| Compound | System | Theory | Remark | Ea as the largest rise from a minimum to a saddle point [eV] | Transition-state energy relative to the separated reactants [eV] | Ea,rev, largest minimum-to-saddle rise [eV] |
|---|---|---|---|---|---|---|
| (101) surface of α-cristobalite SiO₂ with 4.9 Q³ silanols per nm² | reaction O-H* + AlH3(NMe3) → O-AlH2(NMe3)* + H2 (first ligand exchange), lateral cell size 1.63 nm² | HSE06-D3(BJ)//r2SCAN+rVV10 with a CCSD(T) cluster correction | r2SCAN+rVV10 missed its lab check on barriers | 0.47 | -0.31 | 1.85 |